At the optB88-vdW level, Pd3As2Se2 [C2/m, #12] (remark: doubtful: it includes the strain energy of another functional's geometry) shows a formation energy of -0.18 eV per atom.